DFT results

1. Ca3In12Mg (P4/mmm), neutral In monovacancy (site 5 of 5), vs. pure elements, 32 atoms/cell: DFT-PBEsol formation enthalpy 0.71 eV
2. (100) Bi2F2OSr2Ti2 surface (I4/mmm), 6.1 Å thick film: r2SCAN+SOC calculated band gap E_g 0.00 eV
3. (11-20) ruthenium monoboride surface (P-6m2), 8.5 Å thick film: DFT-r2SCAN surface energy 3.14 J/m²
4. Nb2S5Se3W2 (Cm), neutral Se monovacancy (site 3 of 3), vs. pure elements, 24 atoms/cell: DFT-HSE06 (remark: doubtful: it includes the strain energy of another functional's geometry) formation enthalpy 3.42 eV
5. MgSn3 (I4/mmm): BEEF-vdW electronic density of states near the Fermi level (within about 0.4 eV) 0.533 states/eV per atom
6. Se6Sn2Zr (P-3m1), P substitutional on Se (site 3 of 3), on 1 of 24 sublattice sites: rVV10 (remark: doubtful) total spin moment per cell 0.933 Bohr magnetons
7. (10-10) GaIrV surface (P-62m), 18.6 Å thick film: r2SCAN+rVV10 (remark: doubtful: the cells may be in different spin or electronic states, so their differences needn't come from the stated change) electronic density of states near the Fermi level (within about 0.2 eV) 0.665 states/eV per atom
8. (110) Ru3ScTi2 surface (P4/mmm), 8.7 Å thick film: DFT-PBEsol work function φ 4.42 eV